Simulation summary

| Crystal | Symmetry | System | Method | Remark | Result |
|---|---|---|---|---|---|
| Sc3GaO | Pmmm | - | HSE06 | - | bulk modulus 100 GPa |
| RbNa2AsCl6 | R-3 | - | r2SCAN | - | volume 31 Å³/atom |
| Hg2SeTe | Pmn21 | (0 1 0)-oriented surface, t_film = 9.0 Å | HSE06 | - | theoretical smallest direct gap 1.200 eV |
| AgCuAl3 | I4mm | neutral Ag-site vacancy, simulation box of 45 atoms | PBEsol | doubtful | density of states within about 0.4 eV of the Fermi level 0.339 states/eV per atom |